V_Ga near the interface of Al2O3 on Ga-terminated GaAs(001), 3.2 Å into the GaAs from interface 1, the upper cation-terminated (001) face of GaAs against Al2O3, at a site bonded to 4 As, Fermi level at the VBM of GaAs, against α-Ga by HSE (remark: one site in one model; includes a wider rearrangement of the stack; not converged with the cell's size; a hybrid's energy for a metal is a doubtful reference; not checked against measurements) → formation energy, charge state 0 2.53 eV
F on O's site in amorphous Ga-Zn oxide (Ga:Zn = 2:1), at an O site originally bonded to Ga at 1.80 Å, Ga at 1.84 Å, Zn at 2.13 Å, Fermi level at the conduction band minimum, against ½F2 and ½O2 by DD-PBE0 (remark: a learned potential made the glass; not checked against measurements; one site in one model) → formation energy of the defect in the +1 charge state 0.06 eV
Zr(CH3O)(CH3) on the Si-terminated ZrSi2(021) surface (axes c < a < b) by r²SCAN+rVV10//rev-vdW-DF2 (remark: the same calculation in rev-vdW-DF2 missed its lab check) → energy of formation from Zr(s), CH4(g), H2O(g) and H2(g) -1.03 eV
a C vacancy near the interface of SiO2 on 4H-SiC(1-100), 0.2 Å into the 4H-SiC from interface 1, at a site bonded to 1 O + 3 Si, Fermi level at the VBM of 4H-SiC, against graphite by HISS (remark: one site in one model; the defect moves or rebonds away from this site; its rebonding leaves an atom further out short of a bond; not checked against measurements) → formation energy, charge state +1 -4.00 eV, formation energy, charge state 0 -2.07 eV, formation energy, charge state -1 2.21 eV
F_O in amorphous Ga-Zn oxide (Ga:Zn = 5:1), at an O site with original Ga–O bond lengths of 1.82, 1.84 and 1.95 Å, E_F at the CBM, referenced to ½F2 and ½O2 by HSE (remark: a learned potential made the glass; not checked against measurements; one site in one model; may include the glass's own relaxation; includes a lasting rearrangement of the glass) → formation energy of the defect in the +1 charge state -0.32 eV
an O vacancy near the interface of orthorhombic HfO2(100) on amorphous SiO2, 5.8 Å into the orthorhombic HfO2 from interface 1, at a site bonded to 3 Hf, Fermi level at the VBM of orthorhombic HfO2, against O2 molecules by HISS (remark: one site in one model; not checked against measurements) → formation energy, charge state +2 -2.06 eV, formation energy, charge state +1 2.23 eV, formation energy, charge state 0 6.99 eV, formation energy, charge state -1 13.08 eV, formation energy, charge state -2 19.20 eV
NH2NH adsorbed on Cl-precovered Ru(0001) with 5.9 Cl atoms per nm², 1.02 nm² of surface per periodic cell by r²SCAN+rVV10//rev-vdW-DF2 (remark: the same calculation in rev-vdW-DF2 missed its lab check on clean surfaces) → formation energy ΔE_f with respect to gaseous NH3 and H2 0.55 eV, E_ads − E_ads(clean surface), positive if weaker 0.50 eV
interstitial Si near the interface of HfO2/SiO2 on Si(001), 0.4 Å into the amorphous SiO2 from interface 2, the first interface of SiO2 with HfO2, bonded to 3 O + 1 Si at charge +2, bonded to 3 O + 1 Si at charge 0, Fermi level at the VBM of Si, against Si by r²SCAN (remark: one site in one model; includes a wider rearrangement of the stack; not converged with the cell's size; not checked against measurements) → formation energy, charge state +2 0.25 eV
O at an interstitial site in amorphous In-Ga oxide (In:Ga = 1:2 at. ratio), where, in charge state 0, a peroxide bond joins an O with 1.91 and 1.94 Å bonds to Ga and an O with 1.99 and 2.03 Å bonds to Ga, E_F at the conduction band bottom, referenced to half the energy of O2 by HISS (remark: a learned potential made the glass; not checked against measurements, and a related check on crystals missed; a single hole may be bound too weakly; one site in one model; includes a lasting rearrangement of the glass) → formation energy of the defect in the -1 charge state -0.05 eV
interstitial O near the a-ZrO2/a-SiO2 interface, z = 0.8 Å into a-ZrO2 (z = 0 at interface 1), nearest bonded atoms 2 O at q = +2 and 3 Zr at q = -2, ε_F = ε_VBM of a-ZrO2, μ set by molecular O2 by HISS (remark: one site in one model; its depth differs with its charge; not checked against measurements) → formation energy, charge state +1 -0.53 eV
Cu(CH3CH(CH3)NC(CH2)NCH(CH3)CH3) adsorbed on Al/Cu-terminated η2-CuAl(001) (axes b < c < a) by optB88-vdW//rev-vdW-DF2 (remark: the same calculation in rev-vdW-DF2 missed its lab check) → energy of formation from Cu(s), CH4(g), NH3(g) and H2(g) 5.32 eV
RhCl(CO) adsorbed on Al/Rh-terminated RhAl(110) precovered with 4.0 Cl per nm², 1.01 nm² cell by rev-vdW-DF2 (remark: this method missed its lab check on clean surfaces; the layer rearranges into a higher form than its reference, and a lower one may exist) → E_f [Rh(s)/CH4(g)/H2O(g)/HCl(g)/H2(g) references] 0.39 eV, E_ads − E_ads(clean surface), positive if weaker 0.24 eV
Si vacancy near the Si4O5N2/Si(001) interface, in Si, 2.1 Å from interface 1, site coordinated by 4 Si, E_F at the Si VBM, chemical potential referenced to Si by HSE (remark: one site in one model; a nearby site is lower; a lower state of another sort isn't counted; a broken-symmetry spin state; not checked against measurements) → formation energy, charge state 0 3.75 eV
H adsorbed on the Al/Co-terminated (110) surface of CoAl with 3.3 preadsorbed I atoms per nm², 0.91 nm² of surface per periodic cell by r²SCAN+rVV10//rev-vdW-DF2 (remark: the same calculation in rev-vdW-DF2 missed its lab check on clean surfaces; the slab's lower magnetic state isn't used) → formation energy referenced to gas-phase H2 -0.99 eV, E_ads − E_ads(clean surface), positive if weaker -0.13 eV
a-InGaZnO (In:Ga:Zn = 1:4:1) with one O atom replaced by F, site-averaged, E_F at the CBM, relative to ½F2 and ½O2 by DD-PBE0 (remark: a learned potential made the glass; not checked against measurements) → formation energy of the defect in the +1 charge state 0.02 eV
Zn substituting for Al near the a-Al2O3/a-InGaZnO4 interface, 2.0 Å into the amorphous Al2O3 from interface 2, at a site bonded to 4 O, Fermi level at the VBM of amorphous InGaZnO4, against hcp Zn and fcc Al by HISS (remark: one site in one model; a hybrid's energy for a metal is a doubtful reference; not checked against measurements) → formation energy, charge state 0 6.57 eV, formation energy, charge state -1 7.99 eV
In substituting for Si near the a-SiO2/a-InGaZnO4 interface, 2.1 Å into the amorphous SiO2 from interface 1, at a site bonded to 4 O, Fermi level at the VBM of amorphous InGaZnO4, against tetragonal In and Si by r²SCAN (remark: one site in one model; includes a wider rearrangement of the stack; not checked against measurements) → formation energy, charge state -1 7.62 eV
Mo vacancy near the interface of a-SiO2 on single-layer MoS2, 3.1 Å into the monolayer MoS2 from interface 1, at a site bonded to 6 S, Fermi level at the VBM of monolayer MoS2, against bcc Mo by HSE06+D3(BJ) (remark: one site in one model; includes a wider rearrangement of the stack; the carrier is trapped on other atoms nearby; not converged with the cell's size; a hybrid's energy for a metal is a doubtful reference; not checked against measurements) → formation energy, charge state -3 12.67 eV
H adatom on Rh(111) with 2.5 MeCp per nm² preadsorbed, 1.57 nm² of surface per periodic cell by rev-vdW-DF2 (remark: this method missed its lab check on clean surfaces) → formation energy referenced to gas-phase H2 -0.41 eV
Ga vacancy near the interface of Si3N4 on polar Al0.25Ga0.75N, 5.8 Å into the Al0.25Ga0.75N from interface 1, the metal face, (0001), of Al0.25Ga0.75N against Si3N4, at a site bonded to 4 N, Fermi level at the VBM of Al0.25Ga0.75N, against α-Ga by HISS (remark: one site in one model; the defect moves or rebonds away from this site; a hybrid's energy for a metal is a doubtful reference; not checked against measurements) → formation energy, charge state +4 3.69 eV, formation energy, charge state +3 4.13 eV, formation energy, charge state +2 5.57 eV, formation energy, charge state +1 7.16 eV
Ni(CO)3 adsorbed on Si-terminated NiSi2(111) with 15.6 × 10¹⁴ atoms/cm² of predeposited Si, 1.15 nm² of surface per periodic cell by RPBE//rev-vdW-DF2 (remark: the same calculation in rev-vdW-DF2 missed its lab check on clean surfaces) → energy of formation from Ni(s), CH4(g), H2O(g) and H2(g) 5.94 eV
oxygen interstitial (O_i) in a-In-Ga-Zn-O with In:Ga:Zn = 3:1:2, site hosting a peroxo group at defect charge 0, one O neighboring Zn at 1.93 Å and In at 2.44 Å, its partner three In at 2.27, 2.31 and 2.32 Å, Fermi level at the bottom of the conduction band, with respect to 1/2 O2 by HSE06 (relaxed in HSE06) (remark: a learned potential made the glass; not checked against measurements, and a related check on crystals missed; one site in one model) → formation energy of the defect in the 0 charge state 1.15 eV
CH2CCH(ads) on HfN(100) with Hf/N termination by RPBE//rev-vdW-DF2 (remark: the same calculation in rev-vdW-DF2 missed its lab check) → formation energy ΔE_f with respect to gaseous CH4 and H2 4.04 eV
Ti(cyclo[CCHCHCHCHCH]) adsorbed on Si/Ti-terminated C54-TiSi2(131) (axes a < b < c) by RPBE//rev-vdW-DF2 (remark: the same calculation in rev-vdW-DF2 missed its lab check) → reaction energy of formation from solid titanium, gaseous CH4 and gaseous H2 6.74 eV